First-principles data

## Si(111), with one CH3 on each top Si atom, recoil ejection of Si from the surface, kick along the outward normal to the Si atom, which has 4 Si-Si bonds to the surface and lies 3.09 Å below the highest atom, 1.15 nm² cell at 0 K, one trajectory after a recoil of 16.5 eV
r²SCAN molecular dynamics results
potential energy gain after 49.76 fs: 10.64 eV
potential energy gain after 64.76 fs: 12.01 eV
potential energy gain after 87.26 fs: 13.84 eV
potential energy gain after 211.76 fs: 11.74 eV
potential energy gain after 247.76 fs: 11.36 eV